Computed values

At the a mean-field microkinetic model on rev-vdW-DF2 (worse than guessing on published processes) level, thermal Ir ALD on Ir(111) using Ir(EtCp)(CO)2 followed by (CH3)3CNH2 (doses: 10 Pa for 2 s then 100 Pa for 10 s, with 5 s purges) (remark: this model missed its lab check; the precursor already loosens a ligand as it lands; the model has no sink for the precursor's carbon, so any that stays limits growth; no growth of Ir, with solid C favoured; that may be false, as this functional puts deposition too far uphill; a gap in growth may be false, as a full layer can jam in the model) shows a net areal density of Ir atoms added per cycle at 400 °C of 0.00 atoms/nm². According to a mean-field microkinetic model on r²SCAN+rVV10//rev-vdW-DF2 (worse than guessing on published processes), two-step thermal ALD of IrSi on the Si termination of IrSi(011) (axis convention b < a < c) with the IrCl3 half-cycle followed by the SiH2I2 half-cycle (doses: 10 Pa for 2 s then 100 Pa for 10 s, with 5 s purges) (remark: this model missed its lab check; growth from the precursor alone may be false; some by-products' volatility is assumed; saturation is unsure, as dense layers rebuild the surface; unlimited, CVD-like growth from an endless supply of gas, off the film's composition; the amount may depend on the film's assumed reach) has a net areal density of Ir atoms added per cycle at 300 °C of 46 atoms/nm² and a net areal density of Si atoms added per cycle at 300 °C of 77 atoms/nm².